With r2SCAN meta-GGA, we obtain for an O atom (bonded to 1 In, 2 Ga and 1 Zn; 2.80 Å from the defect) at an O vacancy holding two H (charge +2; as one H on metal and a hydroxyl; the missing O was bonded to 1 In, 1 Ga and 1 Zn; nearest metals In at 2.0 Å, Ga at 2.0 Å, Zn at 2.5 Å, Zn at 2.9 Å and Ga at 2.9 Å) in a-InGaZnO4 (cooling rate 3 K/ps) (remark: not checked against measurements; a learned potential made the glass; without the cell's charged background, about 0.2 eV higher per unit of positive charge; with the core hole its sign may differ) an initial-state oxygen 1s core-electron binding energy minus its mean value in the film without defects of 0.48 eV and an initial-state chemical shift of the O 1s XPS binding energy from the same atom's defect-free value of 0.19 eV.